Calculated properties

formula	space group	case	method	result
yttrium fluoroselenide	P4/nmm, No. 129	O at the F position (OF), substituted fraction x = 1/16	r2SCAN+D3(BJ)-ATM	substitution energy 1.76 eV
BaRh2In intermetallic	-	(10-10)-oriented film, ca. 12 Å thick, in the ordered crystal's own setting, outermost Rh sites occupied by Co	DFT-PBEsol	mean distance to the nearest neighbour 2.590 Å; height between the outermost atoms 10.03 Å; distance from a replaced site to the nearest atom of the rest of the film 2.311 Å
BaAg2ZnF8 (barium silver zinc fluoride)	P-1, No. 2	-	DFT-HSE06	density of states within about 0.4 eV of the Fermi level 0.371 states/eV per atom
Sc3IrGa3 intermetallic	C2/m, No. 12	-	DFT-r2SCAN	density of states within about 0.4 eV of the Fermi level 0.614 states/eV per atom